compound  symmetry  system  experimental value  functional  remark  result
IrOF2  Pca21  -  -  r²SCAN+rVV10  -  exfoliation energy (E_exf) 20.5 meV/Å²; energy cost per atom of exfoliating a layer 31 meV per atom; exfoliation energy for a more favorable stacking order 20.9 meV/Å²; monolayer density of states at the Fermi level 0.36 per eV per atom; single-layer work function Φ 8.66 eV
TaRuAs  F-43m, cubic  substitutional C on the As site (C_As)  -  HSE06  further charges may be stable  (+1/-1) charge transition level above the VBM 0.32 eV; (+1/-1) charge transition level below the CBM 1.01 eV
TaS2  R-3m, rhombohedral  -  TaS2 (hexagonal): formation enthalpy -354 kJ/mol (298 K)  r²SCAN+rVV10  -  E_f -1.2 eV per atom
Th2Ge  I4/mcm  (101) surface, ending in Th over Ge  -  r2SCAN  -  surface energy 1.4 J/m2
(0001) epsilon-GaTe surface  P-6m2, hexagonal  Te termination above Ga, from the bulk band edges  -  r²SCAN+rVV10  -  electron affinity χ 4.0 eV
Mg2ZnO3  Cmc21, orthorhombic  substitutional vanadium on the Mg site  -  HSE06  further charges may be stable  (+3/+2) charge transition level above the VBM 0.47 eV; (+3/+2) charge transition level below the CBM 3.83 eV; (+2/+1) charge transition level above the VBM 1.71 eV; (+2/+1) charge transition level below the CBM 2.59 eV
K2HfH6  P-62m, hexagonal  substitutional Zr on the Hf site (Zr_Hf), chemical potential limit: equilibrium with host decomposition phases  -  r²SCAN with HSE06 band edges  further charges may be stable  formation energy (EF = Eg/2) 0.36 eV
(10-1) low-temperature monoclinic BaBiO3 surface  P21/c, monoclinic  a half layer of O termination above O  -  r2SCAN  -  computed surface electronic gap 0.31 eV
BiPdTe  P213  (111) surface, ending in half a plane of Bi over Te  -  r²SCAN+rVV10  -  vacuum work function 4.4 eV
1T-NbTe2  P-3m1  (0001) surface, ending in Te over Nb  -  r²SCAN+rVV10  -  vertical relaxation of surface tellurium (negative towards the centre of the slab) -0.01 Å
InGa2Te3  C2/m  I on Te's site, site 4i at 0.47 0 0.68, in the growth that favours it most  -  r²SCAN+rVV10 with HSE06 band edges  -  formation energy (EF = Eg/2) 0.78 eV
Co3Sn2S2  R-3m  (01-12) surface, ending in CoSn2 over S  -  r2SCAN  -  vacuum work function 4.1 eV